Within OrbMol (a learned potential, on PBE0 structures), F₃Si-OCH₂F fragmentation with release of CH₂O is found to have an energy barrier of 1.409 eV and a reaction energy ΔE of 0.104 eV.

F₃Si-OCF₂CF₃ fragmentation with release of CF₃COF was studied in r2SCAN-D4 (PySCF), where its energy barrier equals 1.228 eV and its reaction energy ΔE equals -0.062 eV.